DFT results

Crystal & Case & Method & Remark & Result \\
\hline
gas-phase reaction SbPh3 → SbPh2 + Ph & - & a collision-limit estimate on CCSD(T)//PBE0-D3(BJ) & not checked against measurements & upper bound on log10(k∞/s⁻¹) at 200 °C -12.0; upper bound on log10(k∞/s⁻¹) at 300 °C -6.3; upper bound on log10(k∞/s⁻¹) at 400 °C -2.4 \\
the gas-phase reaction AlEt3(PH3) → AlEt3 + PH3 & - & a collision-limit estimate on ωB97M(2)//PBE0-D3(BJ) & not checked against measurements & upper bound on log10(k∞/s⁻¹) at 200 °C 12.4 \\
the gas-phase reaction TaEt5 → TaEt4 + Et & - & a collision-limit estimate on ωB97M(2)//PBE0-D3(BJ) & not checked against measurements & upper bound on log10(k∞/s⁻¹) at 200 °C -4.4; upper bound on log10(k∞/s⁻¹) at 300 °C 0.0; upper bound on log10(k∞/s⁻¹) at 400 °C 3.1 \\
gas-phase reaction S(OH) → S + OH & - & a collision-limit estimate on PBE0-D3(BJ) & not checked against measurements & upper bound on log10(k∞/s⁻¹) at 200 °C -19.7; upper bound on log10(k∞/s⁻¹) at 300 °C -13.5; upper bound on log10(k∞/s⁻¹) at 400 °C -9.1 \\
gas-phase reaction IrF3 → IrF2 + F & - & a collision-limit estimate on ωB97M-V//PBE0-D3(BJ) & not checked against measurements & upper bound on log10(k∞/s⁻¹) at 200 °C -16.6; upper bound on log10(k∞/s⁻¹) at 300 °C -11.0; upper bound on log10(k∞/s⁻¹) at 400 °C -7.0 \\
the gas-phase reaction Fe(CO)4(NCMe) → Fe(CO)4 + MeCN & NCMe: acetonitrile & a collision-limit estimate on PBE0-D3(BJ) & not checked against measurements; a ground state's spin is unsure & upper bound on log10(k∞/s⁻¹) at 200 °C 8.9; upper bound on log10(k∞/s⁻¹) at 300 °C 10.7; upper bound on log10(k∞/s⁻¹) at 400 °C 11.9 \\
gas-phase reaction BiMe2(NiPr2) → BiMe2 + NiPr2 & - & a collision-limit estimate on ωB97M(2)//PBE0-D3(BJ) & not checked against measurements & upper bound on log10(k∞/s⁻¹) at 200 °C -0.2; upper bound on log10(k∞/s⁻¹) at 300 °C 3.2; upper bound on log10(k∞/s⁻¹) at 400 °C 5.6 \\
gas-phase reaction SnF3 → SnF2 + F & - & a collision-limit estimate on ωB97M(2)//PBE0-D3(BJ) & not checked against measurements & upper bound on log10(k∞/s⁻¹) at 200 °C -11.1; upper bound on log10(k∞/s⁻¹) at 300 °C -6.3; upper bound on log10(k∞/s⁻¹) at 400 °C -2.9 \\
gas-phase reaction SeH(SMe) → SeH + SMe & - & a collision-limit estimate on ωB97M(2)//PBE0-D3(BJ) & not checked against measurements & upper bound on log10(k∞/s⁻¹) at 200 °C -8.8; upper bound on log10(k∞/s⁻¹) at 300 °C -4.3; upper bound on log10(k∞/s⁻¹) at 400 °C -1.2 \\
the gas-phase reaction ZrCp2F2 → ZrCp2F + F & - & a collision-limit estimate on PBE0-D3(BJ) & not checked against measurements & upper bound on log10(k∞/s⁻¹) at 200 °C -44.0; upper bound on log10(k∞/s⁻¹) at 300 °C -33.2; upper bound on log10(k∞/s⁻¹) at 400 °C -25.6 \\
the gas-phase reaction PtCl3 → PtCl2 + Cl & - & a collision-limit estimate on ωB97M-V//PBE0-D3(BJ) & not checked against measurements; spin-orbit coupling is treated only roughly & upper bound on log10(k∞/s⁻¹) at 200 °C -4.4; upper bound on log10(k∞/s⁻¹) at 300 °C -1.0; upper bound on log10(k∞/s⁻¹) at 400 °C 1.4 \\
the gas-phase reaction MoO2Br2 → MoO2Br + Br & - & a collision-limit estimate on r²SCAN-D4//PBE0-D3(BJ) & not checked against measurements & upper bound on log10(k∞/s⁻¹) at 200 °C -23.1; upper bound on log10(k∞/s⁻¹) at 300 °C -16.0; upper bound on log10(k∞/s⁻¹) at 400 °C -11.1 \\
gas-phase reaction GaBr3 → GaBr2 + Br & - & a collision-limit estimate on ωB97M-V//PBE0-D3(BJ) & not checked against measurements & upper bound on log10(k∞/s⁻¹) at 200 °C -18.9; upper bound on log10(k∞/s⁻¹) at 300 °C -12.6; upper bound on log10(k∞/s⁻¹) at 400 °C -8.1 \\
gas-phase reaction AsEt → As + Et & - & a collision-limit estimate on r²SCAN-D4//PBE0-D3(BJ) & not checked against measurements & upper bound on log10(k∞/s⁻¹) at 200 °C -6.7; upper bound on log10(k∞/s⁻¹) at 300 °C -2.7; upper bound on log10(k∞/s⁻¹) at 400 °C 0.2 \\
gas-phase reaction Cu(nacnac)(PF3) → Cu(nacnac) + PF3 & nacnac: N,N'-dimethyl-2,4-pentanediiminato & a collision-limit estimate on PBE0-D3(BJ) & not checked against measurements & upper bound on log10(k∞/s⁻¹) at 200 °C 4.2; upper bound on log10(k∞/s⁻¹) at 300 °C 6.7; upper bound on log10(k∞/s⁻¹) at 400 °C 8.4 \\
the gas-phase reaction SnCl3(OSiH3) → SnCl3 + OSiH3 & - & a collision-limit estimate on ωB97M(2)//PBE0-D3(BJ) & not checked against measurements & upper bound on log10(k∞/s⁻¹) at 200 °C -23.8; upper bound on log10(k∞/s⁻¹) at 300 °C -16.4; upper bound on log10(k∞/s⁻¹) at 400 °C -11.2 \\
gas-phase reaction IrCp(CO)(PMe3) → IrCp(CO) + PMe3 & - & a collision-limit estimate on r²SCAN-D4//PBE0-D3(BJ) & not checked against measurements; a ground state's spin is unsure & upper bound on log10(k∞/s⁻¹) at 200 °C -13.3; upper bound on log10(k∞/s⁻¹) at 300 °C -7.6; upper bound on log10(k∞/s⁻¹) at 400 °C -3.6 \\
gas-phase reaction GeMe3(NSi2H6) → GeMe3 + NSi2H6 & NSi2H6: disilylamido & a collision-limit estimate on PBE0-D3(BJ) & not checked against measurements & upper bound on log10(k∞/s⁻¹) at 200 °C -23.6; upper bound on log10(k∞/s⁻¹) at 300 °C -16.1; upper bound on log10(k∞/s⁻¹) at 400 °C -10.8 \\
gas-phase reaction ZrCl3(SH) → ZrCl3 + SH & - & a collision-limit estimate on r²SCAN-D4//PBE0-D3(BJ) & not checked against measurements & upper bound on log10(k∞/s⁻¹) at 200 °C -22.9; upper bound on log10(k∞/s⁻¹) at 300 °C -15.9; upper bound on log10(k∞/s⁻¹) at 400 °C -11.1 \\
gas-phase reaction Ru(guan)2 → Ru(guan) + guan & guan: N,N'-diisopropyl-2-dimethylamidoguanidinato & a collision-limit estimate on r²SCAN-D4//PBE0-D3(BJ) & not checked against measurements; a ground state's spin is unsure & upper bound on log10(k∞/s⁻¹) at 200 °C -25.5; upper bound on log10(k∞/s⁻¹) at 300 °C -17.2; upper bound on log10(k∞/s⁻¹) at 400 °C -11.4 \\
gas-phase reaction HfCl2(OH)2 → HfCl(OH)2 + Cl & - & a collision-limit estimate on ωB97M(2)//PBE0-D3(BJ) & not checked against measurements & upper bound on log10(k∞/s⁻¹) at 200 °C -39.5; upper bound on log10(k∞/s⁻¹) at 300 °C -29.7; upper bound on log10(k∞/s⁻¹) at 400 °C -22.9 \\
gas-phase reaction MoMeCl5 → MoCl5 + Me & - & a collision-limit estimate on r²SCAN-D4//PBE0-D3(BJ) & not checked against measurements; at the collision or kT/h limit & upper bound on log10(k∞/s⁻¹) at 200 °C 13.0; upper bound on log10(k∞/s⁻¹) at 300 °C 13.1 \\
gas-phase reaction La(iPr-amd)3 → La(iPr-amd)2 + iPr-amd & iPr-amd: N,N'-diisopropylacetamidinato & a collision-limit estimate on PBE0-D3(BJ) & not checked against measurements; the functionals disagree widely & upper bound on log10(k∞/s⁻¹) at 200 °C -28.6; upper bound on log10(k∞/s⁻¹) at 300 °C -19.7; upper bound on log10(k∞/s⁻¹) at 400 °C -13.5 \\
gas-phase reaction P(NMe2)3 → P(NMe2)2 + NMe2 & - & a collision-limit estimate on PBE0-D3(BJ) & not checked against measurements & upper bound on log10(k∞/s⁻¹) at 200 °C -9.3; upper bound on log10(k∞/s⁻¹) at 300 °C -4.1; upper bound on log10(k∞/s⁻¹) at 400 °C -0.4 \\